Computed values

neutral Ar atom interacting with a neutral Ba atom in vacuum, lowest electronic state found, the interaction energy over the bare nuclei's repulsion
functional: scalar-relativistic r²SCAN
remark: not checked against measurements
screening function χ at an internuclear separation of 0.6 Å: 0.0412
screening function χ at an internuclear separation of 0.7 Å: 0.0292
screening function χ at an internuclear separation of 0.8 Å: 0.0218
screening function χ at an internuclear separation of 0.9 Å: 0.0167
screening function χ at an internuclear separation of 1 Å: 0.0129
screening function χ at an internuclear separation of 1.1 Å: 0.00996

neutral Tc atom interacting with a neutral Sb atom in vacuum, lowest electronic state found, the interaction energy over the bare nuclei's repulsion
functional: scalar-relativistic r²SCAN
remark: not checked against measurements; r2SCAN's free Tc atom has a configuration that isn't the lowest in CCSD(T)
screening function χ at an internuclear separation of 1.8 Å: 0.000359
screening function χ at an internuclear separation of 2 Å: 4.1e-05
screening function χ at an internuclear separation of 2.2 Å: -0.000117
screening function χ at an internuclear separation of 2.4 Å: -0.000180

neutral Fe atom interacting with a neutral Sb atom in vacuum, lowest electronic state found, the interaction energy over the bare nuclei's repulsion
functional: scalar-relativistic r²SCAN
remark: not checked against measurements
screening function χ at an internuclear separation of 0.7 Å: 0.0232
screening function χ at an internuclear separation of 0.8 Å: 0.0163
screening function χ at an internuclear separation of 0.9 Å: 0.0118
screening function χ at an internuclear separation of 1 Å: 0.00843
screening function χ at an internuclear separation of 1.1 Å: 0.00592
screening function χ at an internuclear separation of 1.2 Å: 0.00414

neutral Kr atom interacting with a neutral Pb atom in vacuum, lowest electronic state found, the interaction energy over the bare nuclei's repulsion
functional: scalar-relativistic r²SCAN
remark: not checked against measurements
screening function χ at an internuclear separation of 0.35 Å: 0.0830
screening function χ at an internuclear separation of 0.4 Å: 0.0656
screening function χ at an internuclear separation of 0.45 Å: 0.0520
screening function χ at an internuclear separation of 0.5 Å: 0.0412
screening function χ at an internuclear separation of 0.6 Å: 0.0269
screening function χ at an internuclear separation of 0.7 Å: 0.0185

neutral F atom interacting with a neutral Ni atom in vacuum, lowest electronic state found, the interaction energy over the bare nuclei's repulsion
functional: scalar-relativistic r²SCAN
remark: not checked against measurements
screening function χ at an internuclear separation of 0.125 Å: 0.414
screening function χ at an internuclear separation of 0.15 Å: 0.358
screening function χ at an internuclear separation of 0.2 Å: 0.270
screening function χ at an internuclear separation of 0.25 Å: 0.211
screening function χ at an internuclear separation of 0.3 Å: 0.170
screening function χ at an internuclear separation of 0.35 Å: 0.137

an isolated pair of neutral Ca and Sb atoms, lowest electronic state found, the interaction energy over the bare nuclei's repulsion
functional: scalar-relativistic r²SCAN
remark: not checked against measurements
screening function χ at an internuclear separation of 0.25 Å: 0.179
screening function χ at an internuclear separation of 0.3 Å: 0.141
screening function χ at an internuclear separation of 0.35 Å: 0.111
screening function χ at an internuclear separation of 0.4 Å: 0.0888
screening function χ at an internuclear separation of 0.45 Å: 0.0726
screening function χ at an internuclear separation of 0.5 Å: 0.0604

neutral Y atom interacting with a neutral Pt atom in vacuum, lowest electronic state found, the interaction energy over the bare nuclei's repulsion
functional: scalar-relativistic r²SCAN
remark: not checked against measurements
screening function χ at an internuclear separation of 0.35 Å: 0.0821
screening function χ at an internuclear separation of 0.4 Å: 0.0646
screening function χ at an internuclear separation of 0.45 Å: 0.0509
screening function χ at an internuclear separation of 0.5 Å: 0.0401
screening function χ at an internuclear separation of 0.6 Å: 0.0258
screening function χ at an internuclear separation of 0.7 Å: 0.0174

neutral Te atom interacting with a neutral Pb atom in vacuum, lowest electronic state found, the interaction energy over the bare nuclei's repulsion
functional: scalar-relativistic r²SCAN
remark: not checked against measurements; lacks spin-orbit coupling, which matters here
screening function χ at an internuclear separation of 2 Å: 6.54e-05
screening function χ at an internuclear separation of 2.2 Å: -6.81e-05
screening function χ at an internuclear separation of 2.4 Å: -0.000136

neutral B atom interacting with a neutral Kr atom in vacuum, lowest electronic state found, the interaction energy over the bare nuclei's repulsion
functional: scalar-relativistic r²SCAN
remark: not checked against measurements
screening function χ at an internuclear separation of 0.4 Å: 0.122
screening function χ at an internuclear separation of 0.45 Å: 0.0992
screening function χ at an internuclear separation of 0.5 Å: 0.0819
screening function χ at an internuclear separation of 0.6 Å: 0.0579
screening function χ at an internuclear separation of 0.7 Å: 0.0429
screening function χ at an internuclear separation of 0.8 Å: 0.0322

an isolated pair of neutral N and As atoms, lowest electronic state found, the interaction energy over the bare nuclei's repulsion
functional: scalar-relativistic r²SCAN
remark: not checked against measurements
screening function χ at an internuclear separation of 0.9 Å: 0.0158
screening function χ at an internuclear separation of 1 Å: 0.00963
screening function χ at an internuclear separation of 1.1 Å: 0.00514
screening function χ at an internuclear separation of 1.2 Å: 0.00205
screening function χ at an internuclear separation of 1.3 Å: 1.03e-05
screening function χ at an internuclear separation of 1.4 Å: -0.00125

neutral Sr atom interacting with a neutral Y atom in vacuum, lowest electronic state found, the interaction energy over the bare nuclei's repulsion
functional: scalar-relativistic r²SCAN
remark: not checked against measurements
screening function χ at an internuclear separation of 0.7 Å: 0.0242
screening function χ at an internuclear separation of 0.8 Å: 0.0176
screening function χ at an internuclear separation of 0.9 Å: 0.0130
screening function χ at an internuclear separation of 1 Å: 0.00966
screening function χ at an internuclear separation of 1.1 Å: 0.00721
screening function χ at an internuclear separation of 1.2 Å: 0.00537

neutral As atom interacting with a neutral Lu atom in vacuum, lowest electronic state found, the interaction energy over the bare nuclei's repulsion
functional: scalar-relativistic r²SCAN
remark: not checked against measurements
screening function χ at an internuclear separation of 0.8 Å: 0.0112
screening function χ at an internuclear separation of 0.9 Å: 0.00771
screening function χ at an internuclear separation of 1 Å: 0.00538
screening function χ at an internuclear separation of 1.1 Å: 0.00375
screening function χ at an internuclear separation of 1.2 Å: 0.00261
screening function χ at an internuclear separation of 1.3 Å: 0.00181